DFT results

PBEsol predicts that a supported Ru6 cluster on SiO2(101) in the α-cristobalite phase (NH2 density 4.9 nm⁻²) (most stable structure located, not reacted with the substrate) (remark: the same calculation in r2SCAN+rVV10 missed its lab check; an atom lies within the surface; may include a change of the surface itself; rests on an intact structure that is metastable against reacting with the surface; a cluster reacted with the surface in this method; the flat form may be barely stable, or a saddle; the surface is metastable, as it has a lower form; the flat form isn't level) has a ΔE of fission into supported clusters of size 4 and 2 of 4.87 eV and a ΔE of fission into supported clusters of size 3 and 3 of 5.07 eV.